Simulation summary

- cubic AuTa (space group Pm-3m): PBE (remark: doubtful: it includes the strain energy of another functional's geometry) mixing energy relative to Ta and Au in the Im-3m structure 177.2 meV atom⁻¹
- TaAu3 (space group Fm-3m): PBE (remark: doubtful: it includes the strain energy of another functional's geometry) mixing energy relative to Ta and Au in the Im-3m structure 3.288 meV atom⁻¹